1. otherwise hydrogen-covered 4H-SiC(0001), reaction PH3(g) → PH2* + H* (dissociative adsorption) at two neighbouring top atoms (bare Si and bare Si), in-plane supercell area 0.98 nm²: RPBE//r²SCAN+rVV10 (remark: r2SCAN+rVV10 missed its lab check on barriers; a spin crossing wasn't calculated) activation barrier from the adsorbed state 0.10 eV, activation energy for the back reaction 2.16 eV
2. clean (10-10) surface of GaN strained in-plane by +1.5%, reaction NH3(g) → NH2* + H* (dissociative adsorption; NH2 goes to the Ga atom and H to the N atom) at two bonded surface atoms (bare Ga and bare N), in-plane supercell area 1.35 nm²: ωB97M-V//r²SCAN+rVV10 (remark: r2SCAN+rVV10 missed its lab check on barriers) activation barrier from the adsorbed state 0.89 eV, ΔETS with reactants at infinite separation as reference -0.68 eV, activation energy for the back reaction 1.32 eV
3. clean Si(001)-2×1 at an in-plane strain of +1.5%, reaction Pb (adatom) + Si (top layer) → Pb (top layer) + Si (adatom) (an adatom's exchange into the top layer), in-plane supercell area 2.44 nm²: r²SCAN+rVV10 (remark: not checked against measurements; a bare dimer is flat rather than buckled in some state; a structure isn't fully relaxed; its electronic state is in doubt; on this stretched face a flat dimer may be lower) ΔE‡ 1.81 eV, activation energy for the back reaction 1.39 eV
4. OH/H-terminated Ge(100)-(2×1) (one of each per dimer, all OH on one side of the row), etch step (*Ge)2(*GeH)Ge(OH) + H2O(g) + H2O(g) → (*Ge)2Ge(OH)2 + *GeH2 + H2O(g) (H2O breaking the Ge-Ge dimer bond, with a second H2O as the proton's relay), at the Ge initially bonded to O at 1.80 Å and to Ge at 2.44, 2.45 and 2.51 Å, breaking its 2.51 Å bond, 1.28 nm² cell: RPBE//r²SCAN+rVV10 (remark: r2SCAN+rVV10 missed its lab check on barriers; a higher saddle may lie on the way; the saddle covers only part of the step) energy barrier from the adsorbed reactants to the transition state 1.56 eV, saddle-point energy relative to the separated-reactant asymptote 1.03 eV, reverse activation energy relative to the adsorbed products 0.63 eV
5. anatase TiO2(001) after fluorination to 4.7 terminal F per nm², etch step *TiF + HCl(g) → *TiF-Cl + H (on 1 O) (HCl splitting its H-Cl bond), 1.28 nm² slab cell: r²SCAN+rVV10 (remark: not checked against measurements; a higher saddle may lie on the way; the saddle covers only a later part of the step) intrinsic activation energy (relative to the adsorbed reactant) 0.36 eV, saddle-point energy relative to the separated reactants -0.12 eV, effective activation energy Ea,eff (largest uphill climb from any state to a later one) 0.36 eV
6. hydroxylated m-HfO2(-111) surface with 2.3 nm⁻² terminal OH, 2.3 nm⁻² bridging OH and 2.3 nm⁻² H2O, reaction O-H* + TiCl4 → O-TiCl3* + HCl (first ligand exchange), A_cell = 1.31 nm²: RPBE//r²SCAN+rVV10 (remark: r2SCAN+rVV10 missed its lab check on barriers; a lower path may exist; other bonds change too) Ea (from the adsorbed state) 0.50 eV, saddle-point energy relative to the reactant asymptote 0.66 eV, reverse reaction barrier, measured from an intermediate 0.74 eV, overall barrier height including desorption, max(Ej − Ei) over all states i and later states j 0.66 eV
7. dimerized Si0.5Ge0.5(100) with OH at the Si end and H at the Ge end of each dimer, on alternating sides of the row, etch step (*GeH)(*Si)2Si(OH) + HBr(g) → (*GeH)(*Si)2SiBr + H2O(g) (HBr replacing OH), Si site, nearest neighbors before the step: O 1.66 Å, Si 2.35 Å, Si 2.36 Å, Ge 2.47 Å, bond broken: 1.66 Å, cell area: 1.22 nm²: HSE06-D3(BJ)//r²SCAN+rVV10 (remark: r2SCAN+rVV10 missed its lab check on barriers; one random arrangement of the alloy) energy barrier from the adsorbed reactants to the transition state 0.62 eV, saddle-point energy relative to the separated-reactant asymptote 0.14 eV, reverse activation energy relative to the adsorbed products 0.95 eV
8. β-Si3N4 (0001) surface with NH2 and NH densities of 6.0 and 6.0 nm⁻², respectively, reaction N-H* + CoCp(CO)2 → N-Co(CO)2* + CpH (first ligand exchange), in-plane supercell area 1.50 nm²: r²SCAN+rVV10 (remark: this method missed its lab check on barriers) activation barrier from the adsorbed state 2.16 eV, ΔETS with reactants at infinite separation as reference 1.59 eV, reverse activation energy from the adsorbed products 0.37 eV
9. α-cristobalite SiO2(101) with 4.9 single silanols per nm², reaction O-H* + AlH3(NMe3) → O-AlH2(NMe3)* + H2 (first ligand exchange), 1.63 nm² cell: HSE06-D3(BJ)//r²SCAN+rVV10 with a ωB97M-V cluster correction (remark: r2SCAN+rVV10 missed its lab check on barriers) ΔE‡, largest minimum-to-saddle rise 0.43 eV, saddle-point energy relative to the reactant asymptote -0.36 eV, reverse barrier, largest rise from a minimum to a saddle 1.76 eV
10. otherwise unpassivated InN(11-20) surface, reaction H2(g) + CH3* → H* + CH4(g) (exchange with a surface group; the molecule's H atom bonds to the surface group's C atom, and the rest of the molecule stays on the surface) at a surface In atom, co-adsorbed H on an adjacent N, slab supercell with 1.40 nm² surface area per side: r²SCAN+rVV10 (remark: not checked against measurements) activation barrier from the adsorbed state 1.17 eV, ΔETS with reactants at infinite separation as reference 1.03 eV, reverse activation energy from the adsorbed products 1.32 eV, energetic span δE, max(Ej − Ei) with state j after state i, desorption included 1.17 eV
11. otherwise unpassivated AlAs(110) surface, reaction C2H5* + H* → C2H6(g) (recombinative desorption) at two top atoms that face each other across a trough (Al-C2H5 and As-H), in-plane supercell area 1.36 nm²: HSE06-D3(BJ)//r²SCAN+rVV10 (remark: r2SCAN+rVV10 missed its lab check on barriers) ΔE‡ 0.98 eV, reverse activation energy from the adsorbed products 1.70 eV
12. β-Ga2O3(010) (clean surface), etch step PF3(g) → F (on 2 Ga) + PF2 (on 1 Ga and 1 O), with the surface's Ga-O parted (PF3 breaking its P-F bond), A_cell = 1.37 nm²: HSE06-D3(BJ)//r²SCAN+rVV10 (remark: not checked against measurements; the path starts from an adduct; the saddle covers only a later part of the step; the surface is metastable, as it has a lower form) energy barrier from the adsorbed reactants to the transition state 0.17 eV, saddle-point energy relative to the separated-reactant asymptote -0.99 eV